Computed values

A Ga atom (neighbours O at 1.78, 1.90, 1.93 and 1.97 Å; nearest metal Ga at 2.84 Å; 2.37 Å from the defect) at an O vacancy (charge +2; the missing O was bonded to 1 Ga and 2 Zn; nearest metals Zn at 1.9 Å, Ga at 2.4 Å, Zn at 2.5 Å, Ga at 2.8 Å and Zn at 3.6 Å) in amorphous In-Ga-Zn oxide (In:Ga:Zn = 1:3:6) was studied in HSE06 on r2SCAN geometries (remark: such values missed their lab check; a learned potential made the glass; the sign means little, as η is near 1), where its NQCC C_Q for Ga-71 equals 30.8 MHz and its asymmetry η$_Q$ of the quadrupole coupling tensor equals 0.98.
A Ga atom (bonded to 5 O at 1.83 to 2.19 Å) in non-crystalline Ga$_2$O$_3$ (quenched, defect-free, sample ID 3) was studied in r2SCAN meta-GGA (remark: such values missed their lab check; a learned potential made the glass), where its NQCC C_Q for Ga-71 equals 17.2 MHz and its asymmetry η$_Q$ of the quadrupole coupling tensor equals 0.15.
A Ga atom (bonded to 4 O; 2.63 Å from the defect) at interstitial H (charge -1; as a hydroxyl; nearest metals Ga at 2.6 Å, Ga at 2.6 Å, In at 2.8 Å, Ga at 3.1 Å and Ga at 3.1 Å) in amorphous indium-gallium oxide (1:5 In:Ga) was studied in HSE06 on r2SCAN geometries (remark: such values missed their lab check; a learned potential made the glass; metals trap two of the electrons, and in HSE06 such forms are almost never as stable as charge +1), where its NQCC C_Q for Ga-71 equals -15.3 MHz.
Within LAK on r2SCAN geometries, a Ga atom (bonded to 5 O; 2.60 Å from the defect) at interstitial H (charge -1; as a hydroxyl; nearest metals Ga at 2.6 Å, Ga at 2.6 Å, Zn at 3.1 Å, Zn at 3.1 Å and Zn at 3.2 Å) in a-InGaZnO$_4$ model prepared by cooling at 3 K/ps (remark: such values missed their lab check; a learned potential made the glass; metals trap two of the electrons, and in HSE06 such forms are almost never as stable as charge +1; includes a lasting rearrangement of the glass) is found to have a NQCC C_Q for Ga-71 of 28.7 MHz.
Within HSE06 on r2SCAN geometries, a Ga atom (bonded to 5 O at 1.89 to 1.99 Å) in amorphous oxide with a metal composition of In:Ga:Zn = 5:1:6 (quenched, defect-free, sample ID 3) (remark: such values missed their lab check; a learned potential made the glass; the sign means little, as η is near 1) is found to have a NQCC C_Q for Ga-71 of -13.0 MHz.
Within LAK on r2SCAN geometries, a Ga atom (bonded to 5 O; 3.93 Å from the defect) at an O vacancy (charge +2; the missing O was bonded to 4 In; nearest metals In at 2.4 Å, In at 2.6 Å, In at 2.6 Å, In at 2.7 Å and Ga at 3.8 Å) in amorphous oxide with a metal composition of In:Ga:Zn = 3:2:1 (remark: such values missed their lab check; a learned potential made the glass) is found to have a NQCC C_Q for Ga-71 of -6.4 MHz.
A Ga atom (bonded to 4 O; 2.56 Å from the defect) at interstitial H (charge -1; as a hydroxyl; nearest metals Zn at 2.3 Å, Zn at 2.4 Å, In at 2.5 Å, Ga at 2.6 Å and Ga at 2.8 Å) in amorphous oxide with a metal composition of In:Ga:Zn = 1:1:2 was studied in LAK on r2SCAN geometries (remark: such values missed their lab check; a learned potential made the glass; it may ionize in a larger cell; metals trap two of the electrons, and in HSE06 such forms are almost never as stable as charge +1), where its NQCC C_Q for Ga-71 equals 12.4 MHz.
A Ga atom (bonded to 4 O; 3.81 Å from the defect) at an O vacancy (charge +2; the missing O was bonded to 1 In and 2 Ga; nearest metals Ga at 1.9 Å, In at 2.5 Å, Ga at 2.7 Å, In at 3.4 Å and Ga at 3.5 Å) in amorphous indium-gallium oxide (1:1 In:Ga) was studied in HSE06 on r2SCAN geometries (remark: such values missed their lab check; a learned potential made the glass; includes a lasting rearrangement of the glass), where its NQCC C_Q for Ga-71 equals 23.6 MHz.
A Ga atom (bonded to 4 O; 3.09 Å from the defect) at an O vacancy (charge +2; the missing O was bonded to 1 In, 1 Ga and 2 Zn; nearest metals Zn at 2.6 Å, Zn at 2.9 Å, Ga at 3.1 Å, In at 3.1 Å and In at 3.4 Å) in amorphous oxide with a metal composition of In:Ga:Zn = 3:1:2 was studied in r2SCAN meta-GGA (remark: such values missed their lab check; a learned potential made the glass; includes a lasting rearrangement of the glass; the sign means little, as η is near 1), where its NQCC C_Q for Ga-71 equals 11.3 MHz and its asymmetry η$_Q$ of the quadrupole coupling tensor equals 0.97.
A Ga atom (bonded to 5 O; 3.79 Å from the defect) at an O vacancy (charge 0; the missing O was bonded to 2 Ga and 2 Zn; nearest metals Ga at 1.5 Å, Ga at 1.7 Å, Zn at 2.5 Å, Zn at 2.6 Å and Ga at 3.3 Å) in amorphous gallium-zinc oxide (5:1 Ga:Zn) was studied in HSE06 on r2SCAN geometries (remark: such values missed their lab check; a learned potential made the glass), where its NQCC C_Q for Ga-71 equals 10.7 MHz.
Within r2SCAN meta-GGA, a Ga atom (bonded to 5 O and 1 H; to 5 O without the defect; 1.76 Å from the defect) at interstitial H (charge -1; as H on metal; nearest metals Ga at 1.7 Å, Ga at 1.8 Å, Ga at 3.2 Å, Ga at 3.3 Å and Ga at 3.6 Å) in amorphous gallium-zinc oxide (2:1 Ga:Zn) (remark: such values missed their lab check; a learned potential made the glass; usually not the lowest form at this charge; includes a lasting rearrangement of the glass) is found to have a NQCC C_Q for Ga-71 of 10.9 MHz and an asymmetry η$_Q$ of the quadrupole coupling tensor of 0.76.
Within LAK on r2SCAN geometries, a Ga atom (with a share of the trapped electrons; neighbours O at 1.93, 1.95 and 1.99 Å; nearest metal Zn at 2.51 Å; 1.77 Å from the defect) at an O vacancy holding one H (charge -1; as H on metal; the missing O was bonded to 1 In, 2 Ga and 1 Zn; nearest metals Zn at 1.5 Å, Ga at 1.8 Å, Ga at 2.1 Å, Zn at 2.6 Å and In at 3.6 Å) in amorphous oxide with a metal composition of In:Ga:Zn = 2:3:1 (remark: such values missed their lab check; a learned potential made the glass; metals trap two of the electrons, and in HSE06 such forms are almost never as stable as charge +1) is found to have a NQCC C_Q for Ga-71 of -28.2 MHz and an asymmetry η$_Q$ of the quadrupole coupling tensor of 0.10.